Formula	Space group	System	Functional	Remark	Result
HF-induced splitting of SiF3-GeH3 (SiGe model cluster) at its Si–Ge bond under aqueous conditions	-	3 additional explicit water molecules, 1 M etchant, associative mechanism	ωB97M-V/SMD//B3LYP-D4	this method missed its lab check; the change with temperature is unreliable; a lower path may exist; ωB97M-V's barriers for Ge and SiGe are far above those from measured etch rates	Gibbs energy barrier at 80 °C (largest rise from the reactants or any minimum reached first) 96.4 kJ/mol; log10 of the Eyring rate per bond in s⁻¹ (80 °C, 1 mol/L of etchant) -1.4
oxygen-deficient m-Hf0.25Zr0.75O2, S.G. P21/c, 6.25% of the oxygen sublattice vacant without charge compensation	-	zero pressure, one Zr24Hf8O60 SQS	LDA	not checked against measurements; the gap is narrow, which makes responses unsure	mean static permittivity (at fixed strain) 20.5; mean optical permittivity 6.81; lowest principal static permittivity (at fixed strain) 16.5; middle principal static permittivity (at fixed strain) 21.2; highest principal static permittivity (at fixed strain) 23.7
Dy2O3	Ia-3	W on Dy's site, on the 8a site with 6 O neighbours at a mean 2.28 Å	r2SCAN with HSE06 band edges	spin-orbit coupling matters here, and is left out; less sure for a partly filled d or f shell; the host's gap may be too narrow	transition level above valence band (+3/+2) 2.74 eV; transition level below conduction band (+3/+2) 2.71 eV; transition level above valence band (+2/+1) 3.53 eV; transition level below conduction band (+2/+1) 1.92 eV; transition level above valence band (+1/0) 4.02 eV; transition level below conduction band (+1/0) 1.43 eV
[Cu(CH2N5)(OH)]- in aqueous media	-	linear, singlet, ligand bound by 1 ring N; ligand, in any protonation state: 5-aminotetrazolate	ωB97M-V/SMD//B3LYP-D4 with 12 explicit outer waters	-	total intrinsic atomic orbital charge on the outer waters -0.39 e
V_O+2H complex in a-GaZnO (Ga:Zn = 1:2)	-	EF = E_CBM, μ referenced to ½O2 and ½H2	r2SCAN	a learned potential made the glass; not checked against measurements	standard deviation over sites of the formation energy (charge +2) 0.57 eV; standard deviation over sites of the formation energy (charge 0) 0.39 eV
rutile-structured TiO2 with 1 magnesium substituted for titanium and 1 missing oxygen atom per 8 formula units	-	most stable configuration found, (101)-oriented film coherently strained on SnO2, P1 symmetry, axes of the ideal rutile cell, monodomain, 0 K, fixed strain	PBEsol	the same calculation in r2SCAN+rVV10 missed its lab check; for one orientation of the dopants; the cell is polar, so this may be a frozen ferroelectric's response; undoped rutile TiO2 comes out much too soft	permittivity between fields of ±1 MV/cm (normal to the film) 97.8; polarization induced by 1 MV/cm (normal to the film, in the stiffer sense) 7.57 μC/cm²; energy density stored at 1 MV/cm (normal to the film, in the stiffer sense) 3.52 J/cm³
one Al atom on a free-standing trigonal-prismatic (1H) WSe2 monolayer missing one Se atom from its upper face	-	adsorbed from above, 80-atom sheet supercell	HSE06+rVV10 on r2SCAN+rVV10 geometries	-	highest filled level relative to the vacuum (on the atom's side) -5.45 eV; lowest empty level relative to the vacuum (on the atom's side) -4.27 eV
bare Ru(0001) vs. methylated a-SiO2 as a SiOCH model (2.8 nm⁻² Si-CH3, 1.4 nm⁻² OH)	-	initial uptake of bis(cyclopentadienyl)ruthenium after the inhibitor 3-hexyne (100 Pa; a layer with a one-molecule gap in each cell wherever it stays), gas-phase precursor at a pressure of 10 Pa	transition-state theory on optB88-vdW//r2SCAN+rVV10 (no better than guessing on published processes)	r2SCAN+rVV10 missed its lab check on sticking probabilities; first steps on ideal surfaces, not a film's selectivity; one patch of a glass that a learned potential made; the slab may have a lower form; this approach missed its lab check on selectivity; uptake on Ru(0001) is rough; uptake on SiOCH may be too low	log10 of the uptake rate on Ru(0001) over that on SiOCH (150 °C) 6.5; log10 of the uptake rate on Ru(0001) over that on SiOCH (250 °C) 4.3; log10 of the uptake rate on Ru(0001) over that on SiOCH (350 °C) 3.0
In	I4/mmm	body-centred tetragonal structure, in tension along [110], other stresses relaxed	r2SCAN	in r2SCAN the structure is unstable, or nearly so, even before it's strained	shortest In-In distance (among the unstrained crystal's neighbours, at the highest stress) 3.27 Å; longest In-In distance (among the unstrained crystal's neighbours, at the highest stress) 3.40 Å
low-density a-InGaZnO4 model with ρ = 5.53 g·cm⁻³	-	O atom (bonded to 1 Ga and 3 Zn; 2.33 Å from the defect) at an O vacancy (charge 0; the missing O was bonded to 2 Ga and 3 Zn; nearest metals Zn at 1.7 Å, Ga at 1.7 Å, Ga at 2.3 Å, Zn at 2.4 Å and Zn at 2.5 Å)	LAK on r2SCAN geometries	such values missed their lab check; a learned potential made the glass	quadrupole coupling C_Q of ¹⁷O -1.89 MHz
Si(111):H (1 H per top Si)	-	etch step (*Si)GeH(OH)2 → *Si(OH) + GeH(OH)(g) (GeH(OH) leaving), in-plane cell area of 1.15 nm²	transition-state theory on HSE06-D3(BJ)//r2SCAN+rVV10	r2SCAN+rVV10 missed its lab check on barriers	log10 of the rate constant of crossing the barrier in s⁻¹ (25 °C) -8.4; log10 of the rate constant of crossing the barrier in s⁻¹ (250 °C) 0.6; log10 of the rate constant of crossing the barrier in s⁻¹ (600 °C) 5.4
atomic F adlayer on Ni(111)	-	A = 0.85 nm²	r2SCAN+rVV10//rev-vdW-DF2	not checked against measurements; its magnetic state may differ from rev-vdW-DF2's	mean formation energy per adsorbate (4.7 per nm², against F2(g)) -3.55 eV; mean formation energy per adsorbate (7.1 per nm², against F2(g)) -3.43 eV; mean formation energy per adsorbate (9.4 per nm², against F2(g)) -3.35 eV; mean formation energy per adsorbate (11.8 per nm², against F2(g)) -3.29 eV; mean formation energy per adsorbate (14.2 per nm², against F2(g)) -3.13 eV; mean formation energy per adsorbate (16.5 per nm², against F2(g)) -3.11 eV
unsupported 5-cation-layer HfO2 (111) slab cleaved from the cubic Fm-3m phase	-	at -3% biaxial strain, bare, held to its symmetry	r2SCAN+rVV10	not checked against measurements; keeps its phase only while its symmetry is held; the k-mesh can miss a band edge	ionisation energy (mean of both faces) 7.54 eV; electron affinity (mean of both faces) 2.94 eV; calculated band gap (counting any surface states) 4.59 eV
amorphous In-Ga-Zn-O (In:Ga:Zn = 2:1:3)	-	In atom (neighbours O at 2.10, 2.12, 2.16, 2.26 and 2.31 Å; nearest metal Ga at 3.10 Å; 2.56 Å from the defect) at interstitial H (charge +1; as a hydroxyl; nearest metals Ga at 2.4 Å, In at 2.6 Å, In at 2.7 Å, In at 2.8 Å and In at 3.1 Å)	HSE06 on r2SCAN geometries	such values missed their lab check, which had only other elements; a learned potential made the glass	quadrupole coupling C_Q of ¹¹⁵In 307 MHz; field-gradient asymmetry η 0.72
the gas-phase dissociative electron attachment e⁻ + IrCp(NMe3) → Ir(NMe3)⁻ (as loosely held pieces) + Cp	-	-	B2GP-PLYP-D3(BJ)//ωB97X-D3(BJ)	not checked against measurements	thermochemical threshold energy at 0 K 3.19 eV
H-terminated GaN(0001)	-	reaction H* + H* → H2(g) (recombinative desorption) at two neighbouring top atoms (Sc-H and Ga-H), three-quarters of the surface atoms H-terminated, A = 1.05 nm² per cell	r2SCAN+rVV10	-	H-H distance at the transition state (a bond that the reaction forms) 1.05 Å; Sc-H distance at the transition state (a bond that the reaction breaks) 1.96 Å; Ga-H distance at the transition state (a bond that the reaction breaks) 1.95 Å; lower bound on the transition state's imaginary frequency 713 cm-1
O vacancy in amorphous In–Ga–Zn–O with a cation ratio In:Ga:Zn of 3:2:1	-	S5 (174-atom structural model)	r2SCAN + transition-state theory	a learned potential made the glass; not checked against measurements	activation energy of the defect's diffusivity (charge +2, 100 to 400 °C) 1.17 eV; log10 of the diffusivity's Arrhenius prefactor in cm²/s (charge +2, 100 to 400 °C) -2.1
cubic RuAl	Pm-3m	randomly located ruthenium vacancy defects (V_Ru), defect-to-lattice-site ratio 2.8:100, corresponding to 6% of the ruthenium positions	r2SCAN on PBEsol geometries	-	density of states at the Fermi level 0.75 states/(eV atom)
amorphous SiCN:H dielectric whose H atomic fraction is 39% (represented by Si36N22C28H54)	-	reaction Si-N + H2 → Si-H + H-N of one molecule with one Si-N bond, one Si–N bond (1.75 Å) selected for a low-lying TS, with 2 N and 2 C on the attacked Si, and 1 H and 2 Si on the leaving N, whose other bonds make angles of 108° and 115° with it	PBE0-D3(BJ) on r2SCAN+rVV10 geometries	the glass is a bond-switching model; the attacked bond doesn't fully break	calculated gap of the cell at Γ (in the product) 5.44 eV
transition state in the aqueous oxidation of the Ge-H bond of GeH(SiH3)(OH)-H (a cluster model of SiGe) by peracetic acid	-	3 further explicit waters, etchant at 1 mol/L, one-step oxidation; at this point: Ge-O forms, H-O forms, Ge-H breaks and O-O breaks	ωB97M-V/SMD//B3LYP-D4	probably too high, as this functional overestimates saddles with a long O-O bond	Ge-H Wiberg bond order (bond to the leaving group) 0.65; intrinsic atomic orbital charge on the central Ge 0.70 e; intrinsic atomic orbital charge on the leaving H -0.01 e; Ge-O Wiberg bond order (forming bond) 0.10
amorphous SiO2 surface with an OH density of 4.1 nm⁻²	-	(cyclopentadienyl)tris(dimethylamido)hafnium adsorbed on a full inhibitor layer of methanesulfonic acid (bound by MeSO3H + OH* → CH3SO3* + H2O; 3.4 per nm²), less one molecule per cell,, cell footprint 1.45 nm², gas pressure set to 10 Pa	transition-state theory on rev-vdW-DF2//r2SCAN+rVV10	not checked against measurements; one patch of a glass that a learned potential made; the slab has a lower form; with estimated vibrations	log10 of the equilibrium fractional coverage by the intact molecule, ignoring reactions (250 °C) -9.5
splitting of SnBr(g) into atomic tin and atomic bromine	-	-	r2SCAN-D4//ωB97X-D3(BJ)	not checked against measurements; an atom's spin-orbit lowering may be too small	bond dissociation energy at 0 K 3.48 eV
Cr–Sr pair (neutral atoms, isolated)	-	b = 0 trajectory on the lowest electronic state found, as a function of relative translational energy	scalar-relativistic MP2	not checked against measurements; far from CCSD(T), as second order isn't enough	distance of closest approach (at 30 eV) 1.302 Å
dicobalt hexacarbonyl tert-butylacetylene adsorbed on 4H-SiC(0001), with one OH on each top Si atom	-	coverage 0.56 × 10¹⁴ cm⁻², molecular state	r2SCAN+rVV10	not checked against measurements; an idealized termination	adsorption energy (negative if bound) -0.85 eV